First-principles data

Ba2Mg3Sb2O2 (I4/mmm); GGA-PBEsol; mean electron mass: 0.26 electron masses
Na2H16SO12 (#2), +1.5% biaxial strain in the (001) plane; rVV10; mean electron mass: 0.51 electron masses
AlN (F-43m), +1.5% shear strain between [110] and [001]; HSE06 hybrid DFT (remark: doubtful); mean electron mass: 0.36 electron masses
He (#229); HSEsol; mean electron mass: 1.28 electron masses
C2N2O6S2 (#15); rVV10; mean electron mass: 3.10 electron masses
ordered Ba0.5Sr0.5PbS2 (#10); DFT-LDA; mean electron mass: 0.26 electron masses
tungsten molybdenum selenide (WMo2Se6) (#187), +3% biaxial strain in the (0001) plane, other dimensions held; r2SCAN+D3(BJ); mean electron mass: 0.65 electron masses
PbSb2O6 (#51); r2SCAN meta-GGA; mean electron mass: 0.80 electron masses
B5AlN4P2 (#146); HSE06 hybrid DFT; mean electron mass: 0.68 electron masses
ordered Hg0.4Mg0.6S0.8Se0.2 (#160), +3% shear strain between [11-20] and [0001]; GGA-PBEsol; mean electron mass: 0.10 electron masses
BaP2O4H4 (#68), -0.5% uniaxial strain along [001]; BLYP+D3(BJ) (remark: doubtful: it relaxed to a cell whose proportions differ from the given one's by over 8%); mean electron mass: 0.59 electron masses
tetragonal TiCaO3 perovskite, +1.5% uniaxial strain along [110]; AM05 (remark: doubtful); mean electron mass: 0.74 electron masses
C14H12N2O4 (#2); rVV10 (remark: doubtful); mean electron mass: 3.40 electron masses
ordered Al2Se2Te0.5S0.5 (#25), +1.5% biaxial strain in the (100) plane; r2SCAN meta-GGA (remark: doubtful); mean electron mass: 0.33 electron masses
ordered Mg0.25Zn0.75S0.75Te0.25 (#156), +6.75% shear strain between [0001] and [1-100]; GGA-PBEsol; mean electron mass: 0.16 electron masses
indium gallium aluminum antimonide (InGa4AlSb6) (#25); r2SCAN+D3(BJ); mean electron mass: 0.03 electron masses
PbCsGeO3F (#187); r2SCAN-L (remark: doubtful); mean electron mass: 0.93 electron masses
cesium rubidium rhenium oxide (CsRbReO4) (#82); DFT-LDA (remark: doubtful: the gap is so narrow that the bands may be inverted); mean electron mass: 1.85 electron masses
Zr3Si3N8 (R3); GGA-PBEsol; mean electron mass: 1.05 electron masses
Mg4SnSiO8 (P3m1), +2% uniaxial strain along [1-100]; DFT-LDA; mean electron mass: 0.42 electron masses
magnesium mercury selenide (Mg3Hg4Se7) (#160); HLE16; mean electron mass: 0.12 electron masses
scheelite-type VYO4 (#88), -1.2% biaxial strain in the (100) plane; r2SCAN meta-GGA (remark: doubtful); mean electron mass: 3.22 electron masses
GeSSe (#24); r2SCAN meta-GGA; mean electron mass: 0.69 electron masses
Co2BiAsS2 (P21), on the lattice of Ir2BiAsS2; PBEsol+U; mean electron mass: 1.74 electron masses
potassium gallium arsenide (K2Ga2As3) (#14), +2.25% uniaxial strain along [100]; DFT-LDA; mean electron mass: 0.12 electron masses
iron niobium sulfide (FeNb2S6) (#8), -1.6% uniaxial strain along [010]; HSE06+D3; mean electron mass: 0.77 electron masses
Ba2GeSe4 (#11), +3% biaxial strain in the (100) plane; r2SCAN meta-GGA; mean electron mass: 0.42 electron masses
MoCs3O3F3 (#146); r2SCAN meta-GGA; mean electron mass: 3.29 electron masses
Cs2SnF6 (Fm-3m); GGA-PBEsol; mean electron mass: 0.72 electron masses
Mo2Ba6N6O (#148); r2SCAN meta-GGA; mean electron mass: 1.40 electron masses
magnesium lanthanum zirconium oxide (MgLa2ZrO6) (#148), +1.5% biaxial strain in the (0001) plane; GAM (remark: doubtful); mean electron mass: 9.01 electron masses
ordered Ga0.875Al0.125Te0.125Se0.875 (#156); rev-vdW-DF2; mean electron mass: 0.10 electron masses